When Mg7Ir2Au2 [P-1] is calculated with DFT-r2SCAN, the states at the Fermi level is 0.38 per eV per atom. When BaMgAu4Zn2 [R-3m] is calculated with DFT-r2SCAN, the states at the Fermi level is 0.35 per eV per atom. We ran DFT-r2SCAN on Sc4GaSnN2 [P-6m2] and found that its states at the Fermi level is 0.43 per eV per atom. When Zr4Ge2CN [P-3m1] is calculated with DFT-r2SCAN, the states at the Fermi level is 0.39 per eV per atom. When LaAgAu2Al2 [P-3m1] is calculated with DFT-r2SCAN, the states at the Fermi level is 0.46 per eV per atom. We ran DFT-r2SCAN on Sr2NiAuSn4 [Amm2] and found that its states at the Fermi level is 0.37 per eV per atom. We ran DFT-r2SCAN on LaPd2Sn2 [P4/nmm] and found that its states at the Fermi level is 0.53 per eV per atom. When MoPt2Cu [Pmmm] is calculated with DFT-r2SCAN, the states at the Fermi level is 0.55 per eV per atom. We ran DFT-r2SCAN on Y5Ir2Zn [I4/mcm] and found that its states at the Fermi level is 0.69 per eV per atom. We ran DFT-r2SCAN on SmOs2B2 [Fddd] and found that its states at the Fermi level is 0.31 per eV per atom. We ran DFT-r2SCAN on YNi2 [Fd-3m] and found that its states at the Fermi level is 0.39 per eV per atom. When Ca2AuGe2Si [Fmmm] is calculated with DFT-r2SCAN, the states at the Fermi level is 0.14 per eV per atom. When NiAs-type AlP [P6_3/mmc] is calculated with DFT-r2SCAN, the states at the Fermi level is 0.096 per eV per atom. When Ni6IrZn [P4/mmm] is calculated with DFT-r2SCAN, the states at the Fermi level is 0.78 per eV per atom. We ran DFT-r2SCAN on Pd12Au3Sn [P4/mmm] and found that its states at the Fermi level is 0.94 per eV per atom. When La4Au [I4/mmm] is calculated with DFT-r2SCAN, the states at the Fermi level is 0.98 per eV per atom.